At the r²SCAN level, Mg₃O₈Ta₂ in Cmce shows a shear modulus of 62.1 GPa, a Young's modulus of 157 GPa, a Poisson's ratio ν of 0.27, a density of 6.00 g/cm³, a bulk modulus under hydrostatic loading of 112 GPa and a universal anisotropy index A^U of 0.23.

According to HSE06, Cl₆LiRbU in P3̄1c has a largest unsigned sphere-projected magnetic moment among uranium sites of 1.88 Bohr magnetons.

At the r²SCAN level, Hf₂PtTi in P4/mmm shows a cell volume per atom of 18.9 A^3/atom.

At the r²SCAN level, Au₅La₂Zn₅ in Pmmm shows a ρλ along the worst axis of 16.5 ×10⁻¹⁶ Ω m².

According to r²SCAN, Y2Pt3Si2 in Pbam has an Y 4d contribution to N(EF) in states per eV per Y atom of 0.29, a Pt 5d contribution to N(EF) in states per eV per Pt atom of 0.13 and a Si 3p contribution to N(EF) in states per eV per Si atom of 0.20.

According to r2SCAN+U, Fe₂O₉Sr₃Te in P3̄c1 has a ΔHf of -2.35 eV per atom.

At the r²SCAN level, hexagonal holmium trihydride shows a real relative permittivity (n² − k²) at 633 nm of 8.9 and an imaginary part of the dielectric function at 633 nm of 0.34.

According to r²SCAN, Fe₂Rh in P4/mmm has a ΔHf of -0.19 eV per atom.

According to r²SCAN, CoSb2-type rhodium diphosphide has a conduction-band effective mass of 1.80 mₑ.

At the r²SCAN level, Ag₂O₄Sb in P4₁22 shows a band gap pressure coefficient of -1.5 meV/GPa, a calculated band-gap deformation potential dE_g/d ln V of 0.16 eV, a calculated direct band gap deformation potential ∂Eg,dir/∂ln V of -0.17 eV, a logarithmic volume derivative of the magnetic moment of 0.16 and a bulk modulus under hydrostatic loading of 110 GPa.

According to r2SCAN+U, Ba3Co3(TeO6)(PO4)2 in P321 has an effective mass of holes in the c direction of 23 mₑ.

According to r²SCAN, BiO₆RuSc in P3̄1c has a volume magnetization μ0M of 0.22 T and a spin polarization of the density of states at the Fermi level of 60 %.